r2SCAN predicts that orthorhombic HfMoPt4 [Pmmm, no. 47] (remark: without LO-TO splitting) has a top optical phonon of 193 cm-1.

r2SCAN+D3(BJ) gives As2OS2 [Cmc21] (remark: without LO-TO splitting) a top optical phonon of 811 cm-1.

LDA predicts that tetragonal Pb2Fe2OS2F2 [I4/mmm, no. 139] has a net moment of 0.8 μB/atom.

PBEsol predicts that cubic NaPd2H [Fd-3m, no. 227] has a lowest optical phonon at the zone centre (negative if imaginary) of 48.78 cm⁻¹.

PBEsol predicts that tetragonal TaNb2Sb3 [I41md, no. 109] has a lowest optical phonon at the zone centre (negative if imaginary) of 42.80 cm⁻¹.

vdW-DF-cx gives CdSe [Fm-3m] (-1.2% biaxial strain in the (110) plane) a theoretical band gap of 0.0 eV. Experimentally, unstrained CdSe (phase not stated) has a band gap of 1.74 eV (bulk, direct).

r2SCAN+D3(BJ) gives 1T-Gd2CCl2 an energy of formation of -1.8 eV/atom.

PBEsol gives orthorhombic ordered LaCo2Sb1.5As0.5 [Amm2, no. 38] (remark: without LO-TO splitting) a top optical phonon of 274 cm-1.

r2SCAN+rVV10 gives monoclinic AlBN2 [Cm, no. 8] a theoretical band gap of 3.5 eV.

PBEsol gives MgCdZnTe3 [R3m] a mean electron mass of 0.10 m_e.

r2SCAN predicts that TaW2B6 [R-3m] has a volume of 9 Å³/atom.

PET-OMAD-S (machine-learned potential) gives Mg2V2O7 [C2/m] (remark: without LO-TO splitting) a top optical phonon of 895 cm-1.